Computed values

The recoil ejection of MoBr from the surface of Br-modified Mo(110) (4.8 Br nm⁻² added to the bare surface) (kick along the outward normal to the group MoBr as a whole with ligands that it shared with its neighbours, which has 10 Mo-Mo and 2 Br-Mo bonds to the surface and whose Mo lies 2.13 Å below the highest atom, 0.84 nm² cell at 0 K, one trajectory after a recoil of 9.63 eV) was studied in r2SCAN molecular dynamics, where its mag. moment on the MoBr (atomic spheres, 16.52 fs) equals 0.00 Bohr magnetons, its mag. moment on the MoBr (atomic spheres, 34.82 fs) equals 0.00 Bohr magnetons, its mag. moment on the MoBr (atomic spheres, 55.21 fs) equals 2.59 Bohr magnetons, its mag. moment on the MoBr (atomic spheres, 74.14 fs) equals 3.16 Bohr magnetons, its mag. moment on the MoBr (atomic spheres, 103.08 fs) equals 3.51 Bohr magnetons and its mag. moment on the MoBr (atomic spheres, 132.84 fs) equals 3.75 Bohr magnetons.
Within rev-vdW-DF2, the reaction 17/8 Mo5Si3(s) + Mo(PF3)6(g) → 15/8 Mo3Si(s) + 6 MoP(s) + 9/2 SiF4(g) (remark: this method missed its lab check, putting depositions too far uphill) is found to have an electronic energy of reaction of -16.10 eV, a reaction free energy ΔG(T = 200 °C, p_i = 1 bar for each gas) of -18.45 eV, a reaction free energy ΔG(T = 300 °C, p_i = 1 bar for each gas) of -18.89 eV and a reaction free energy ΔG(T = 400 °C, p_i = 1 bar for each gas) of -19.32 eV.
Within r2SCAN with HSE06 band edges, substitutional Cr on the Al site in ordered Ga₀.₂₅Al₀.₇₅P (space group P4̄3m) (an ordered alloy, in the growth that favours it most, with chemical potentials relative to the elements of -1.01 eV for Cr and -1.35 eV for Al) (remark: not checked against measurements) is found to have an energy of formation for net charge +1 with the electron chemical potential at the VBM of 0.86 eV, an energy of formation for net charge 0 with the electron chemical potential at the VBM of 1.63 eV, an energy of formation for net charge -1 with the electron chemical potential at the VBM of 3.19 eV, an energy of formation for net charge -2 with the electron chemical potential at the VBM of 5.47 eV and a defect formation energy E^f for a mid-gap Fermi level of 1.63 eV.
Substitutional Be on the Ti site in tetragonal lead titanate (space group P4mm) was studied in DD-RSH-CAM, where its (0/2−) charge transition level above the VBM equals 0.89 eV and its (0/2−) charge transition level below the CBM equals 2.97 eV.
The etch step *OH + *OH → *O + H2O(g) (H2O forming from OH and a neighbouring OH; once the site has reacted with 2 HF) on clean (100) surface of NiO (1.38 nm² cell) was studied in ωB97M-V//r2SCAN+rVV10 (remark: not checked against measurements; no Hubbard U; other bonds change too; the initial surface may have a lower form; the reference surface relaxed to a lower form), where its reaction energy to separated products at the most favorable site found equals 0.83 eV.
Within r2SCAN ΔSCF on r2SCAN+rVV10 geometries, a C atom (bonded to 3 H and C; one of 2 alike) of intact adsorbed Ru(EtCp)2 on bare Cu2O(111) (coverage 0.81 per nm²) (remark: its lab check passed, but had no case like this; another termination may be more stable; the surface is metastable, as it has a lower form) is found to have a BE(C 1s) relative to E_vac of the surface prior to adsorption (single-line experimental calibration) of 289.96 eV.
a shorted capacitor of wurtzite AlN (0001) between Pt(111) electrodes (8 cation planes thick, fcc Pt strained to fit the film, single domain, with 1/3 F added for each outermost cation at its top interface, polarized toward the top interface, planes counted from the interface that the polarization points away from) was studied in r2SCAN+rVV10 (remark: not checked against measurements; an electrode reconstructed), where its average atoms-in-molecules (AIM) charge per cation in cation layer 1 equals 2.40 e, its average atoms-in-molecules (AIM) charge per cation in cation layer 2 equals 2.40 e, its average atoms-in-molecules (AIM) charge per cation in cation layer 3 equals 2.40 e, its average atoms-in-molecules (AIM) charge per cation in cation layer 4 equals 2.40 e, its average atoms-in-molecules (AIM) charge per cation in cation layer 5 equals 2.40 e and its average atoms-in-molecules (AIM) charge per cation in cation layer 6 equals 2.40 e.
the elementary step CH₃N(CH)CH* + * → CH₃NCH* + CH* on Pt(111) was studied in harmonic transition-state theory on optB88-vdW//rev-vdW-DF2 (remark: the same calculation in rev-vdW-DF2 missed its lab check on barriers), where its log10 k_f(200 °C) in s⁻¹ equals 3.2, its log10 k_f(300 °C) in s⁻¹ equals 5.1, its log10 k_f(400 °C) in s⁻¹ equals 6.5 and its log10 of the reverse rate constant in s⁻¹ at 300 °C, per site at unit coverages equals 0.4.